First-principles data

Boltzmann equation in PET-OMat, on a structure that the potential relaxed and DFT didn't predicts that CuO (space group P4_2/mmc, no. 131) (temperature: 300) has a mean LTC at 300 K (phonon Boltzmann equation, machine-learned force field) of 27.59 W m⁻¹ K⁻¹, a largest eigenvalue of the κ_l tensor at 300 K (MLIP + BTE) of 29.50 W m⁻¹ K⁻¹, a lattice thermal conductivity along the least conductive direction at 300 K (BTE, machine-learned potential) of 23.77 W m⁻¹ K⁻¹, a ratio of maximum to minimum directional lattice thermal conductivity at 300 K from the Boltzmann transport equation with a machine learning interatomic potential of 1.24, a κ_L,avg (300 K, isotopically pure, BTE, MLIP) of 28.16 W m⁻¹ K⁻¹ and a phonon ⟨Γ/ω⟩ at 300 K (MLIP, BTE) of 1.46 %. Experiment gives CuO (C2/c) a thermal conductivity of 17.65 W/(m K) (300 K).